Task: estimate the r2SCAN meta-GGA result for SmTe (P63/mmc) (started as NiAs type) (remark: doubtful: it includes the strain energy of another functional's geometry).
Answer: energy relative to the rocksalt structure 127.1 meV/atom

Task: estimate the DFT-LDA result for cubic MgO (No. 216).
Answer: energy relative to the rocksalt structure 175.1 meV/atom

Q: What does vdW-DF-C09 give for GeS (P63mc)?
A: The energy relative to the rocksalt structure is 215.8 meV/atom.

Task: estimate the DFT-LDA result for B2 LiF.
Answer: energy relative to the rocksalt structure 273.0 meV/atom

Q: What does DFT-LDA give for zinc-blende CaTe?
A: The energy relative to the rocksalt structure is 351.6 meV/atom.

Task: estimate the DFT (PBEsol) result for hexagonal YN (No. 194) (started as NiAs type).
Answer: energy relative to the rocksalt structure 364.4 meV/atom

Task: estimate the DFT (PBE) result for cubic CsCl (No. 216) (remark: doubtful: it includes the strain energy of another functional's geometry).
Answer: energy relative to the rocksalt structure 91.15 meV/atom

Task: estimate the DFT (PBEsol) result for zinc-blende MgSe.
Answer: energy relative to the rocksalt structure 49.86 meV/atom